{"formula": "BaZr4N6", "sg": "P21/m", "xc": "r2SCAN meta-GGA", "E_form [eV atom⁻¹]": -1.7}
{"formula": "Be₄ZnPoTe₄", "sg": "R3m", "case": "H interstitial defect", "xc": "the study of a defect (r2SCAN+rVV10, against HSE06's band edges)", "energy of formation of the defect with the Fermi energy at the gap centre, in the growth limit that favours it [eV]": 1.07}